Compound  System  Theory  Remark  Result
amorphous In-Ga-O with In:Ga = 3:1  O atom (bonded to 3 In and 1 Ga; 3.06 Å from the defect) at interstitial H (charge +1; as a hydroxyl; nearest metals Ga at 2.4 Å, In at 2.6 Å, In at 2.7 Å, In at 3.4 Å and In at 3.6 Å)  LAK on r2SCAN geometries  such values missed their lab check; a learned potential made the glass  ¹⁷O NMR quadrupolar coupling parameter C_Q 2.41 MHz
amorphous In-Ga-Zn-O (In:Ga:Zn = 2:1:3)  O atom (bonded to 1 In, 1 Ga and 2 Zn at 1.94 to 2.17 Å), quenched structure 4, no defects  LAK on r2SCAN geometries  such values missed their lab check; a learned potential made the glass; the sign means little, as η is near 1  ¹⁷O NMR quadrupolar coupling parameter C_Q -1.18 MHz
amorphous In-Ga-Zn oxide (In:Ga:Zn = 1:2:1)  O atom (bonded to 2 In and 1 Zn at 1.97 to 2.12 Å), defect-free, quenched sample 7  r2SCAN with semicore states  such values missed their lab check; a learned potential made the glass  ¹⁷O NMR quadrupolar coupling parameter C_Q -3.75 MHz
amorphous Ga-Zn-O with Ga:Zn = 5:1  O atom (bonded to 3 Ga; 3.42 Å from the defect) at an O vacancy holding one H (charge -1; as H on metal; the missing O was bonded to 3 Ga and 1 Zn; nearest metals Ga at 1.6 Å, Ga at 1.7 Å, Ga at 2.3 Å, Zn at 2.6 Å and Ga at 3.4 Å)  HSE06 on r2SCAN geometries  such values missed their lab check; a learned potential made the glass; metals trap two of the electrons  ¹⁷O NMR quadrupolar coupling parameter C_Q 5.23 MHz
amorphous In-Ga-Zn oxide (In:Ga:Zn = 2:3:1)  O atom (bonded to 2 Ga and 1 Zn; 2.86 Å from the defect) at an O vacancy holding one H (charge +1; as H on metal; the missing O was bonded to 2 In and 2 Ga; nearest metals Ga at 1.9 Å, In at 2.3 Å, Ga at 2.5 Å, In at 2.8 Å and Ga at 3.6 Å)  HSE06 on r2SCAN geometries  such values missed their lab check; a learned potential made the glass  ¹⁷O NMR quadrupolar coupling parameter C_Q 5.88 MHz
a-InGaZnO4  O atom (bonded to 2 In and 2 Ga; 2.76 Å from the defect) at an O vacancy holding one H (charge -1; as H on metal; the missing O was bonded to 3 In and 1 Zn; nearest metals In at 2.1 Å, In at 2.1 Å, In at 2.4 Å, Zn at 2.4 Å and Zn at 3.0 Å)  r²SCAN  such values missed their lab check; a learned potential made the glass; it may ionize in a larger cell; metals trap two of the electrons, and in HSE06 such forms are almost never as stable as charge +1  ¹⁷O NMR quadrupolar coupling parameter C_Q 3.16 MHz; electric-field-gradient (EFG) asymmetry η 0.36
amorphous In-Ga-O with In:Ga = 2:1  O atom (bonded to 2 In and 1 Ga; 3.02 Å from the defect) at an O vacancy (charge 0; the missing O was bonded to 2 In and 1 Ga; nearest metals In at 1.7 Å, Ga at 1.9 Å, In at 2.4 Å, In at 3.4 Å and In at 3.4 Å)  LAK on r2SCAN geometries  such values missed their lab check; a learned potential made the glass; it may ionize in a larger cell  ¹⁷O NMR quadrupolar coupling parameter C_Q 4.07 MHz
amorphous In-Ga-Zn-O (In:Ga:Zn = 3:1:1)  O atom (bonded to 1 In, 1 Ga and 1 Zn; 3.80 Å from the defect) at an O vacancy holding one H (charge +1; as H on metal; the missing O was bonded to 2 In and 1 Ga; nearest metals Ga at 1.8 Å, In at 2.1 Å, In at 2.6 Å, In at 3.2 Å and In at 3.7 Å)  LAK on r2SCAN geometries  such values missed their lab check; a learned potential made the glass; the sign means little, as η is near 1  ¹⁷O NMR quadrupolar coupling parameter C_Q 4.80 MHz
amorphous In-Ga-Zn-O (In:Ga:Zn = 5:1:3)  O atom (bonded to 4 In; 2.91 Å from the defect) at interstitial H (charge +1; as a hydroxyl; nearest metals Ga at 2.5 Å, In at 2.6 Å, In at 2.6 Å, In at 2.9 Å and In at 3.1 Å)  LAK on r2SCAN geometries  such values missed their lab check; a learned potential made the glass; the sign means little, as η is near 1  ¹⁷O NMR quadrupolar coupling parameter C_Q 3.65 MHz
amorphous In-Zn-O with In:Zn = 2:1  O atom (bonded to 3 In and 1 Zn; 3.88 Å from the defect) at interstitial H (charge -1; as H on metal; nearest metals In at 1.8 Å, In at 1.9 Å, In at 3.0 Å, In at 3.4 Å and Zn at 3.7 Å)  HSE06 on r2SCAN geometries  such values missed their lab check; a learned potential made the glass; usually not the lowest form at this charge; includes a lasting rearrangement of the glass  ¹⁷O NMR quadrupolar coupling parameter C_Q 3.69 MHz
amorphous In-Ga-O with In:Ga = 1:5  O atom (bonded to 3 Ga; 3.02 Å from the defect) at an O vacancy (charge 0; the missing O was bonded to 3 Ga; nearest metals Ga at 1.5 Å, Ga at 1.8 Å, Ga at 2.4 Å, Ga at 2.9 Å and In at 3.6 Å)  LAK on r2SCAN geometries  such values missed their lab check; a learned potential made the glass  ¹⁷O NMR quadrupolar coupling parameter C_Q 4.45 MHz
amorphous In-Ga-Zn-O (In:Ga:Zn = 2:1:2)  O atom (bonded to 3 In and 1 Zn; to 2 In and 1 Zn without the defect; 2.72 Å from the defect) at an O vacancy (charge +2; the missing O was bonded to 3 In; nearest metals In at 2.3 Å, In at 2.4 Å, In at 2.5 Å, Zn at 3.2 Å and In at 3.4 Å)  r²SCAN  such values missed their lab check; a learned potential made the glass; includes a lasting rearrangement of the glass  ¹⁷O NMR quadrupolar coupling parameter C_Q 3.06 MHz; electric-field-gradient (EFG) asymmetry η 0.57
amorphous In-Ga-O with In:Ga = 1:2  O atom (bonded to 2 In and 1 Ga; 3.34 Å from the defect) at interstitial H (charge -1; as a hydroxyl; nearest metals Ga at 2.5 Å, Ga at 2.6 Å, In at 2.6 Å, Ga at 2.8 Å and In at 2.8 Å)  r²SCAN  such values missed their lab check; a learned potential made the glass; metals trap two of the electrons, and in HSE06 such forms are almost never as stable as charge +1; includes a lasting rearrangement of the glass  ¹⁷O NMR quadrupolar coupling parameter C_Q 5.28 MHz; electric-field-gradient (EFG) asymmetry η 0.59
amorphous In-Zn-O with In:Zn = 1:5  O atom (bonded to 4 Zn; 3.31 Å from the defect) at an O vacancy holding two H (charge 0; as two H on metals; the missing O was bonded to 4 Zn; nearest metals Zn at 1.7 Å, Zn at 2.0 Å, Zn at 2.1 Å, Zn at 2.6 Å and In at 3.1 Å)  r²SCAN  such values missed their lab check; a learned potential made the glass  ¹⁷O NMR quadrupolar coupling parameter C_Q 2.55 MHz; electric-field-gradient (EFG) asymmetry η 0.25
amorphous In-Zn-O with In:Zn = 1:2  O atom (bonded to 1 In and 3 Zn; 2.90 Å from the defect) at an O vacancy with one H 4.2 Å away (charge -1; as H on metal; the missing O was bonded to 2 In and 2 Zn; the metals nearest to the vacant site are In at 1.6 Å, Zn at 2.0 Å, Zn at 2.5 Å, In at 3.1 Å and Zn at 3.3 Å)  LAK on r2SCAN geometries  such values missed their lab check; a learned potential made the glass; it may ionize in a larger cell; metals trap two of the electrons, and in HSE06 such forms are almost never as stable as charge +1  ¹⁷O NMR quadrupolar coupling parameter C_Q 3.50 MHz
amorphous In-Ga-Zn-O (In:Ga:Zn = 1:3:6)  O atom (bonded to 1 In, 2 Ga and 1 Zn; 3.97 Å from the defect) at interstitial H (charge +1; as a hydroxyl; nearest metals Zn at 2.3 Å, Zn at 2.4 Å, Zn at 2.8 Å, Zn at 2.9 Å and In at 2.9 Å)  r²SCAN  such values missed their lab check; a learned potential made the glass; the sign means little, as η is near 1  ¹⁷O NMR quadrupolar coupling parameter C_Q 4.12 MHz; electric-field-gradient (EFG) asymmetry η 0.97
amorphous Ga-Zn-O with Ga:Zn = 2:1  O atom (neighbours Ga at 1.83 Å (which has 4 O), Ga at 1.93 Å (4 O), Ga at 2.11 Å (5 O); 1.51 Å from the defect) at an O vacancy (charge +2; the missing O was bonded to 3 Ga; nearest metals Ga at 1.9 Å, Ga at 1.9 Å, Ga at 2.1 Å, Ga at 3.2 Å and Zn at 3.5 Å)  LAK on r2SCAN geometries  such values missed their lab check; a learned potential made the glass; includes a lasting rearrangement of the glass  ¹⁷O NMR quadrupolar coupling parameter C_Q 5.18 MHz; electric-field-gradient (EFG) asymmetry η 0.38
amorphous Ga-Zn oxide (Ga:Zn = 1:1)  O atom (bonded to 2 Ga and 1 Zn at 1.83 to 2.01 Å), defect-free, quenched sample 6  LAK on r2SCAN geometries  such values missed their lab check; a learned potential made the glass; the sign means little, as η is near 1  ¹⁷O NMR quadrupolar coupling parameter C_Q 4.40 MHz
amorphous In-Ga-Zn-O (In:Ga:Zn = 1:1:2)  O atom (bonded to 2 Ga and 2 Zn at 1.96 to 2.07 Å), quenched structure 7, no defects  LAK on r2SCAN geometries  such values missed their lab check; a learned potential made the glass  ¹⁷O NMR quadrupolar coupling parameter C_Q 3.17 MHz
amorphous In-Ga-Zn-O (In:Ga:Zn = 3:2:1)  O atom (bonded to 2 Ga and 1 Zn; 3.59 Å from the defect) at an O vacancy (charge 0; the missing O was bonded to 2 In, 1 Ga and 1 Zn; nearest metals In at 1.7 Å, Ga at 1.8 Å, Zn at 2.2 Å, In at 2.4 Å and In at 3.4 Å)  r²SCAN  such values missed their lab check; a learned potential made the glass  ¹⁷O NMR quadrupolar coupling parameter C_Q 5.51 MHz; electric-field-gradient (EFG) asymmetry η 0.12
amorphous In-Ga-Zn-O (In:Ga:Zn = 3:1:2)  O atom (bonded to 1 In, 1 Ga and 2 Zn; 3.71 Å from the defect) at interstitial H (charge -1; as a hydroxyl; nearest metals Ga at 2.4 Å, Ga at 2.5 Å, In at 2.6 Å, In at 2.7 Å and Zn at 3.2 Å)  HSE06 on r2SCAN geometries  such values missed their lab check; a learned potential made the glass; it may ionize in a larger cell; metals trap two of the electrons, and in HSE06 such forms are almost never as stable as charge +1  ¹⁷O NMR quadrupolar coupling parameter C_Q -2.25 MHz
amorphous In2O3  O atom (bonded to 4 In; 2.62 Å from the defect) at interstitial H (charge +1; as a hydroxyl; nearest metals In at 2.6 Å, In at 2.6 Å, In at 2.6 Å, In at 2.7 Å and In at 2.8 Å)  HSE06 on r2SCAN geometries  such values missed their lab check; a learned potential made the glass  ¹⁷O NMR quadrupolar coupling parameter C_Q -3.09 MHz
a-Ga2O3  O atom (bonded to 4 Ga; to 3 Ga without the defect; 2.59 Å from the defect) at an O vacancy holding two H (charge 0; as two H on metals; the missing O was bonded to 3 Ga; nearest metals Ga at 1.8 Å, Ga at 1.9 Å, Ga at 2.0 Å, Ga at 2.8 Å and Ga at 3.2 Å)  LAK on r2SCAN geometries  such values missed their lab check; a learned potential made the glass  ¹⁷O NMR quadrupolar coupling parameter C_Q -3.87 MHz
amorphous In-Zn-O with In:Zn = 1:3  O atom (bonded to 3 In and 2 Zn; to 3 In and 1 Zn without the defect; 3.08 Å from the defect) at interstitial H (charge -1; as a hydroxyl; nearest metals In at 2.6 Å, Zn at 2.7 Å, In at 2.7 Å, Zn at 2.9 Å and Zn at 2.9 Å)  LAK on r2SCAN geometries  such values missed their lab check; a learned potential made the glass; it may ionize in a larger cell; metals trap two of the electrons, and in HSE06 such forms are almost never as stable as charge +1; includes a lasting rearrangement of the glass; the sign means little, as η is near 1  ¹⁷O NMR quadrupolar coupling parameter C_Q -1.28 MHz
amorphous Ga-Zn-O with Ga:Zn = 1:5  O atom (bonded to 4 Zn at 1.87 to 2.08 Å), quenched structure 4, no defects  LAK on r2SCAN geometries  such values missed their lab check; a learned potential made the glass; the sign means little, as η is near 1  ¹⁷O NMR quadrupolar coupling parameter C_Q -2.07 MHz
amorphous In-Ga-Zn oxide (In:Ga:Zn = 5:1:6)  O atom (bonded to 1 In, 1 Ga and 1 Zn; 1.92 Å from the defect) at interstitial H (charge +1; as a hydroxyl; nearest metals Zn at 2.4 Å, Ga at 2.5 Å, In at 2.7 Å, In at 2.7 Å and In at 3.0 Å)  r²SCAN  such values missed their lab check; a learned potential made the glass; includes a lasting rearrangement of the glass; the sign means little, as η is near 1  ¹⁷O NMR quadrupolar coupling parameter C_Q 3.41 MHz; electric-field-gradient (EFG) asymmetry η 0.93
amorphous In-Ga-Zn-O (In:Ga:Zn = 1:3:2)  O atom (bonded to 3 Ga and 1 Zn; 3.67 Å from the defect) at interstitial H (charge +1; as a hydroxyl; nearest metals Ga at 2.5 Å, Ga at 2.5 Å, Ga at 3.3 Å, Zn at 3.4 Å and Ga at 3.5 Å)  r²SCAN  such values missed their lab check; a learned potential made the glass  ¹⁷O NMR quadrupolar coupling parameter C_Q 3.76 MHz; electric-field-gradient (EFG) asymmetry η 0.36
amorphous In-Ga-Zn-O (In:Ga:Zn = 1:4:1)  O atom (bonded to 2 In, 1 Ga and 1 Zn; 3.21 Å from the defect) at interstitial H (charge -1; as H on metal; nearest metals In at 1.9 Å, Ga at 1.9 Å, Zn at 2.6 Å, Ga at 2.8 Å and Zn at 3.1 Å)  LAK on r2SCAN geometries  such values missed their lab check; a learned potential made the glass; usually not the lowest form at this charge; includes a lasting rearrangement of the glass  ¹⁷O NMR quadrupolar coupling parameter C_Q -2.44 MHz
amorphous In-Zn-O with In:Zn = 5:1  O atom (bonded to 3 In and 1 Zn; 2.83 Å from the defect) at an O vacancy (charge 0; the missing O was bonded to 3 In; nearest metals In at 1.7 Å, In at 1.8 Å, In at 2.1 Å, In at 3.5 Å and In at 3.8 Å)  LAK on r2SCAN geometries  such values missed their lab check; a learned potential made the glass; it may ionize in a larger cell  ¹⁷O NMR quadrupolar coupling parameter C_Q -2.90 MHz
amorphous In-Ga-Zn-O (In:Ga:Zn = 10:1:1)  O atom (bonded to 3 In; 2.96 Å from the defect) at two interstitial H from a split H2 (charge 0; as one H on metal and a hydroxyl; the metals nearest to either H are In at 1.9 Å, In at 2.0 Å, In at 2.5 Å, In at 2.6 Å and In at 2.7 Å)  LAK on r2SCAN geometries  such values missed their lab check; a learned potential made the glass  ¹⁷O NMR quadrupolar coupling parameter C_Q 3.38 MHz
amorphous In-Ga-O with In:Ga = 1:1  O atom (bonded to 2 In and 1 Ga; 3.23 Å from the defect) at an O vacancy (charge +2; the missing O was bonded to 3 Ga; nearest metals Ga at 2.2 Å, Ga at 2.2 Å, Ga at 2.8 Å, Ga at 2.9 Å and Ga at 3.5 Å)  LAK on r2SCAN geometries  such values missed their lab check; a learned potential made the glass  ¹⁷O NMR quadrupolar coupling parameter C_Q 5.69 MHz